DFT results

With r²SCAN+rVV10//rev-vdW-DF2, we obtain for the reaction Rh(MeCp)* + O* → Rh* + cyclo[C(CH3)(O)CHCHCHCH]* on Rh(100) (remark: the same calculation in rev-vdW-DF2 missed its lab check; a ligand is bound by another atom than usual; an adsorbate's ring lies on the surface, and has nearly left its metal; the saddle is only one stage's, and another may be higher; DFT didn't follow the whole path) an activation barrier from the separately adsorbed reactants of 2.06 eV.